We ran PBEsol on the band of the bend of OH bonded to Si (mixed with the Si-O stretch of OH bonded to Si; motion of the slab's own bonds; the 3rd highest in wavenumber of 3 such; one mode per cell) at the reacting site after the step O-Ru(C5H5)(CO)2* + H2O → O-Ru(OH)(CO)2* + CpH (earlier: RuCpEt(CO)2 binds at O-H and loses Et as C2H6) on α-cristobalite SiO2(101) with 4.9 single silanols per nm² (1.6 nm² cell) (remark: such values missed their lab check in r2SCAN+rVV10; the product may have lower forms) and found that its harmonic wavenumber is 976 cm-1.